TASK predicts that a Ga vacancy near the amorphous Al2O3/amorphous InGaZnO4 interface (2.2 Å into the amorphous InGaZnO4 from interface 1) (remark: one site in one model; the glass itself may hold the carrier; an unsure charge correction; the same calculation in HSE06 missed its lab check) has a -1/-3 CTL referenced to the VBM of amorphous InGaZnO4 of 0.94 eV.
HISS predicts that interstitial O near the interface of amorphous SiO2 on amorphous InGaZnO4 (model 2) (4.0 Å into the amorphous InGaZnO4 from interface 2, bonded to 2 In + 1 Zn at charge +2, bonded to 2 In + 1 Zn at charge -2) (remark: one site in one model; the glass itself may hold the carrier; the defect moves or rebonds away from this site; the same calculation in HSE06 missed its lab check) has a +2/+1 CTL referenced to the VBM of amorphous InGaZnO4 of 0.90 eV.